{"formula": "gas-phase DEA channel TiF4(NH3) + e⁻ → TiF3(NH3)⁻ (as loosely bound fragments) + F", "xc": "r2SCAN-D4//ωB97X-D3(BJ)", "remark": "not checked against measurements; a ground state's spin is unsure", "thermochemical threshold E_th(0 K) [eV]": 5.67}